Task: estimate the PBEsol result for Mn3FeRu2Ni3Ga3 in Imm2.
Answer: energy of mixing from MnRuNiGa and MnFeNiGa in the F-43m structure -4.058 meV/atom, Poisson's ratio (Hill average) 0.314, longitudinal speed of sound in a polycrystal 5.971 km/s, transverse speed of sound in a polycrystal 3.110 km/s and elastic Debye temperature 451.3 K